Calculated properties

In₂AlPAs₂ (P1), substitutional zinc on the aluminum site (Zn_Al) (next to 4 As), 1-in-4 replacement / r²SCAN / lattice parameter along the a axis 4.148 Å / length of lattice vector b 7.203 Å / lattice constant c 11.05 Å / average bond length at the dopant site (4 nearest neighbors) 2.455 Å / volumetric strain based on volume per atom -0.195 %
Mo₄S₅Se₂Te, 2D sheet / r²SCAN / lattice parameter along the a axis 3.263 Å / length of lattice vector b 11.26 Å / vertical distance between the top and bottom atoms 3.671 Å